With r2SCAN+U, we obtain for NiGaBO4 (Cmcm) a net magnetization of 0.00 μB per atom.